Simulation summary

Y2STeSe (space group Cm) was studied in r²SCAN+rVV10 (remark: doubtful: it includes the strain energy of another functional's geometry), where its Y2SSe2–Y2STe2 mixing energy (R3m endmembers as reference) equals 15.83 meV/atom.
Y6S3Te2Se4 (space group P1) was studied in LDA (remark: doubtful: it includes the strain energy of another functional's geometry), where its Y2SSe2–Y2STe2 mixing energy (R3m endmembers as reference) equals 13.23 meV/atom.